Within DFT (PBEsol), chalcopyrite AgGaSe2 (I-42d) (remark: doubtful: the gap is so narrow that the bands may be inverted) is found to have a CBM effective mass of 0.04 m0.

Within DFT (PBEsol), K2Te (Fm-3m) is found to have a CBM effective mass of 0.29 m0.

Within r2SCAN+SOC, ScAl2N3 (P3m1, #156) (fixed GaAl2N3 cell) is found to have a CBM effective mass of 1.05 m0.

Within r2SCAN meta-GGA, hexagonal potassium antimonide is found to have a CBM effective mass of 0.17 m0.